Formula	Symmetry	System	Theory	Remark	Result
HoAsO4	I4_1/amd	-	r2SCAN+rVV10	-	shear modulus 65 GPa; modulus of elasticity 170 GPa
CoFe7	Im-3m	-	r2SCAN+rVV10	-	mean imaginary relative permittivity ε″ due to interband transitions in the 800–2500 nm range 21.2; mean absorption cross section per unit volume of a small sphere in water at wavelengths from 700 to 1350 nm 6.1 μm² per μm³; mean absorption cross section per unit volume of a small sphere in water at wavelengths from 400 to 700 nm 14.5 μm² per μm³
Ga3PdLa2	Fmmm	-	r2SCAN+rVV10	-	crystal density 7.10 g cm⁻³; formation energy ΔE_cp relative to the most competing phases 42 meV/atom; cohesive energy per atom 4.47 eV/atom; density of states at the Fermi energy 0.62 per eV per atom
HfBeBi	Cmcm	-	r2SCAN+rVV10, from the Fermi surface	-	⟨ω_p⟩ 4.14 eV
Bi3AsTe3S3	Cm	(310) face	r2SCAN+rVV10	perhaps lowered by a distortion	surface energy 0.33 J/m^2
FeBi2O6	P321	-	r²SCAN	-	crystal density 8.11 g cm⁻³; cohesive energy per atom 4.12 eV/atom
Sc5Ge3	P63/mcm	-	GGA-PBEsol	-	phonon-limited electrical resistivity at room temperature in the lowest-resistivity direction 84.56 μΩ-cm; electrical resistivity anisotropy ratio (max/min) 1.04; Ziman resistivity ρ_e-ph at T = 77 K 12.10 μΩ-cm; relative temperature coefficient of the electron-phonon resistivity, d(ln ρ)/dT, at room temperature 0.371 % per K; Drude scattering time τ at room temperature 19.3 fs; PBEsol plasma energy 1.72 eV
V4SrO9	P4/n	-	Boltzmann equation in r2SCAN+U	-	wave-like tunneling fraction of the lattice thermal conductivity at room temperature from the Boltzmann transport equation with r2SCAN+U 6.39 %; mean phonon Γ/ω at room temperature (r2SCAN+U BTE) 1.27 %